When tetragonal (P42/nmc) ZrO2 with Ge on 6.25% of the cation sites and Ti on 6.25% of the cation sites (stress-free, one quasi-random Zr28Ge2Ti2O64 cell) is calculated with r2SCAN+rVV10, the mean BEC of Ge is 3.97 e, the mean BEC of Zr is 5.44 e, the mean BEC of Ti is 5.32 e and the mean BEC of O is -2.67 e.